Simulation summary

| formula | case | method | remark | standard half-cell reduction potential versus SHE [V] |
|---|---|---|---|---|
| aqueous half-reaction [MoOF3(OH)(H2O)]⁻ + e⁻ ⇌ [MoF3(OH)3]²⁻ | - | r2SCAN-D4/SMD//B3LYP-D4 with 12 explicit outer waters | the method's mean absolute error on like measurements is 0.30 V; a species may have a lower form | -0.79 |
| the aqueous half-reaction [Ru(SO4)(H2O)5]⁺ + e⁻ ⇌ [Ru(SO4)(H2O)5] | ligand, in any protonation state: sulfate | ωB97M-V/SMD//B3LYP-D4 with 12 explicit outer waters | the method's mean absolute error on like measurements is 0.19 V; a structure keeps a stray imaginary mode | 0.30 |
| aqueous half-reaction [RuF(OH)3(H2O)2] + H⁺ + e⁻ ⇌ [RuF(OH)2(H2O)3] | - | PBE0-D3(BJ)/SMD//B3LYP-D4 with 12 explicit outer waters | the method's mean absolute error on like measurements is 0.19 V | 0.74 |
| aqueous half-reaction [MnF4(H2O)2]⁻ + e⁻ ⇌ [MnF4(H2O)2]²⁻ | - | PBE0-D3(BJ)/SMD//B3LYP-D4 with 12 explicit outer waters | the method's mean absolute error on like measurements is 0.19 V | 0.49 |
| the aqueous half-reaction [MoO2(OH)(H2O)3]⁺ + H⁺ + e⁻ ⇌ [MoO(OH)2(H2O)3]⁺ | - | PBE0-D3(BJ)/SMD//B3LYP-D4 with no outer waters | the same calculation in ωB97M-V/SMD missed its lab check; the method's mean absolute error on like measurements is 0.38 V | 0.27 |
| the aqueous half-reaction [Fe(CN)4(H2O)2]⁻ + e⁻ ⇌ [Fe(CN)4(H2O)2]²⁻ | ligand, in any protonation state: cyanide | PBE0-D3(BJ)/SMD//B3LYP-D4 with 12 explicit outer waters | the method's mean absolute error on like measurements is 0.19 V; a species may have a lower form | 0.45 |
| the aqueous half-reaction [MoOF4(H2O)] + H⁺ + e⁻ ⇌ [MoOF3(HF)(H2O)] | - | LC-ωPBE-D3(BJ)/SMD//B3LYP-D4 with no outer waters | the same calculation in ωB97M-V/SMD missed its lab check; the method's mean absolute error on like measurements is 0.44 V | 0.49 |
| aqueous half-reaction [VOF3(OH)(H2O)]⁻ + H⁺ + e⁻ ⇌ [VOF3(H2O)]⁻ + H2O | - | ωB97M-V/C-PCM//B3LYP-D4 with no outer waters | the same calculation in ωB97M-V/SMD missed its lab check | 1.16 |
| aqueous half-reaction [TeOF5]⁻ + 2 H⁺ + 2 e⁻ ⇌ [TeF5]⁻ + H2O | - | ωB97M-V/SMD//B3LYP-D4 with no outer waters | this method missed its lab check; the method's mean absolute error on like measurements is 0.49 V | 1.37 |
| the aqueous half-reaction [WO(OH)3(H2O)2] + e⁻ ⇌ [W(OH)5(H2O)]⁻ | - | r2SCAN-D4/SMD//B3LYP-D4 with 12 explicit outer waters | the method's mean absolute error on like measurements is 0.30 V | -1.46 |
| the aqueous half-reaction [VO2Cl(OH)]⁻ + H2O + H⁺ + e⁻ ⇌ [VOCl(OH)2(H2O)]⁻ | - | PBE0-D3(BJ)/SMD//B3LYP-D4 with 12 explicit outer waters | the method's mean absolute error on like measurements is 0.19 V | 0.62 |
| aqueous half-reaction [MoO2F4]²⁻ + H⁺ + e⁻ ⇌ [MoOF4(OH)]²⁻ | - | r2SCAN-D4/SMD//B3LYP-D4 with 12 explicit outer waters | the method's mean absolute error on like measurements is 0.30 V | -0.13 |